Calculated properties

r2SCAN+D4 run on Sb4Al4NAs7 (R3m) finished: computed band gap = 0.0 eV